First-principles data

A neutral Ni vacancy (11-fold site) in ScNi6P4 (space group P-6m2) (33-atom cell, from the pure elements) was studied in optB88-vdW (remark: doubtful: it includes the strain energy of another functional's geometry), where its formation energy equals 0.94 eV.
Within DFT-r2SCAN, neutral hafnium on the niobium site (HfNb) in HfNb2IrO8 (space group Cmmm) (pure-element reservoirs, 24-atom supercell) (remark: doubtful) is found to have a formation energy of -2.43 eV.
A neutral rubidium vacancy defect (VRb) in Rb2IrF6 (space group Fm-3m) (pure-element reservoirs, 36-atom supercell) was studied in DFT-r2SCAN (remark: doubtful: the run may have ended in a false, metastable or unconverged electronic or spin state), where its formation energy equals 5.01 eV.
A neutral Ga vacancy (site 4 of 4) in InGaPAs (space group R3m) (48-atom cell, from the pure elements) was studied in PET-OMat-S (machine-learned potential), where its formation energy equals 3.28 eV.
Within DFT-HSE06, a neutral hafnium vacancy defect (Va_Hf) in Hf2V3Fe (space group R-3m) (pure-element reservoirs, 24-atom supercell) (remark: doubtful: it includes the strain energy of another functional's geometry) is found to have a formation energy of 5.26 eV.
Within LAK, a neutral ruthenium vacancy defect (VRu) in RuGa (space group P4/mmm) (Ga-rich chemical potentials, 32 atoms per supercell, biaxial ε_∥ = -1.5% in (001)) (remark: doubtful: it includes the strain energy of another functional's geometry) is found to have a formation energy of -0.36 eV.
Within DFT-PBEsol, neutral carbon in an interstitial position (C_i) in Nb2Mo4IrAl (space group Pm) (pure-element reservoirs, 32-atom supercell) is found to have a formation energy of 1.16 eV.
Neutral manganese on the palladium site (MnPd) (site 1 of 4) in MnPd9Ni2 (space group P4/mmm) (pure-element reservoirs, 48-atom supercell) was studied in PET-OMat-S (machine-learned potential), where its formation energy equals -0.17 eV.
Within MACE-MPA-0 (machine-learned potential), a neutral yttrium vacancy defect (VY) in Y6ZrO12 (space group R-3) (pure-element reservoirs, 38-atom supercell) is found to have a formation energy of 10.68 eV.
A neutral O vacancy (site 4 of 4) in Na2SVO4F3 (space group P-1) (44-atom cell, from the pure elements) was studied in DFT-r2SCAN, where its formation energy equals 2.83 eV.
A neutral Si-on-Mo antisite in VW2MoSi8 (space group P4/mmm) (48-atom cell, from the pure elements) was studied in OFR2 (remark: doubtful: it includes the strain energy of another functional's geometry), where its formation energy equals 5.39 eV.
Within r²SCAN+D4, a neutral phosphorus vacancy defect (VP) (next to 1 Ga and 3 In) in ordered In0.8Ga0.2P0.4As0.6 (space group P1) (pure-element reservoirs, 30-atom supercell) is found to have a formation energy of 2.99 eV.
A neutral Co vacancy in CoPt4 (space group I4/mmm) (25-atom cell, Co-rich) was studied in DFT-HSE06 (remark: doubtful: it includes the strain energy of another functional's geometry), where its formation energy equals 2.62 eV.
A neutral Au-on-In antisite in Au2Zn2In (space group P4/mbm) (30-atom cell, from the pure elements) was studied in DFT-HSE06 (remark: doubtful: it includes the strain energy of another functional's geometry), where its formation energy equals -0.11 eV.
Within SCAN+rVV10, a neutral germanium vacancy defect (VGe) (site 1 of 2) in Ni2Ge (dinickel germanide) (space group P-62m) (supercell of 27 atoms, under germanium-rich conditions) (remark: doubtful: it includes the strain energy of another functional's geometry) is found to have a formation energy of 3.11 eV.
A neutral silicon vacancy defect (VSi) (site 3 of 5) in GeSi11 (space group C222) (supercell of 24 atoms, under germanium-rich conditions) was studied in PET-OMAD-S (machine-learned potential), where its formation energy equals 3.29 eV.